First-principles data

Q: What does r2SCAN+U give for rhombohedral Fe₂Pb₃Sr₃O₁₂ (space group #146)?
A: The magnetic moment per atom is 0.00 μB/atom.

Q: What does PBE give for orthorhombic Sn₄NaRb₃ (space group #63)?
A: The magnetic moment per atom is 0.00 μB/atom.

Q: What does r2SCAN give for monoclinic P₂BrCl₇ (space group #4)?
A: The magnetic moment per atom is 0.00 μB/atom.

Q: What does r2SCAN+D4 give for monoclinic P₄S₃Br₂ (space group #11)?
A: The magnetic moment per atom is 0.00 μB/atom.

Q: What does r2SCAN+U give for tetragonal NiMgO₂ (space group #123)?
A: The magnetic moment per atom is 0.00 μB/atom.

Q: What does r2SCAN give for LiLa2AuO6 (space group R-3)?
A: The magnetic moment per atom is 0.00 μB/atom.

Q: What does r2SCAN+rVV10 give for monoclinic ScOI (scandium oxyiodide) (space group #12)?
A: The magnetic moment per atom is 0.00 μB/atom.

Q: What does r2SCAN give for orthorhombic BiHgBaK (space group #57)?
A: The magnetic moment per atom is 0.00 μB/atom.

Q: What does r2SCAN give for monoclinic CsLi₂O₃H₃ (space group #11)?
A: The magnetic moment per atom is 0.00 μB/atom.

Task: estimate the r2SCAN result for RbBaAuC4 (space group R3m).
Answer: magnetic moment per atom 0.00 μB/atom

Q: What does r2SCAN give for trigonal UFe₂O₆ (space group #162)?
A: The magnetic moment per atom is 0.00 μB/atom.

Task: estimate the r2SCAN result for Sc4FeOsTl2 (space group P4/mmm).
Answer: magnetic moment per atom 0.13 μB/atom

Q: What does r2SCAN give for orthorhombic TiPa₂BaN₅ (space group #71)?
A: The magnetic moment per atom is 0.00 μB/atom.

Q: What does r2SCAN give for tetragonal KO₃ (potassium ozonide) (space group #140)?
A: The magnetic moment per atom is 0.00 μB/atom.

Q: What does r2SCAN give for Ca3MoO6 (space group P21/c)?
A: The magnetic moment per atom is 0.00 μB/atom.

Q: What does r2SCAN+rVV10 give for orthorhombic Cr₄Al₂Cs₃F₂₁ (space group #63)?
A: The magnetic moment per atom is 0.00 μB/atom.

Q: What does r2SCAN give for monoclinic AgFeS₂O₈ (space group #12)?
A: The magnetic moment per atom is 0.00 μB/atom.

Q: What does r2SCAN give for cubic Pt₉Nd₈Sb₇ (space group #216) (remark: 4f moments left out)?
A: The magnetic moment per atom is 0.00 μB/atom.

Q: What does r2SCAN give for Sm4MgNi2B6 (space group R-3m) (remark: 4f moments left out)?
A: The magnetic moment per atom is 0.00 μB/atom.

Q: What does r2SCAN+U give for double perovskite Ti₂MnCaO₆ (space group #105)?
A: The magnetic moment per atom is 0.00 μB/atom.

Q: What does r2SCAN give for orthorhombic CdNi₂B₂ (space group #65)?
A: The magnetic moment per atom is 0.00 μB/atom.

Task: estimate the r2SCAN result for monoclinic ReLi₅O₆ (space group #12).
Answer: magnetic moment per atom 0.00 μB/atom

Q: What does r2SCAN give for Be7BP3 (space group Amm2)?
A: The magnetic moment per atom is 0.00 μB/atom.

Task: estimate the r2SCAN+rVV10 result for orthorhombic Bi₂Ca₂KCs (space group #31).
Answer: magnetic moment per atom 0.00 μB/atom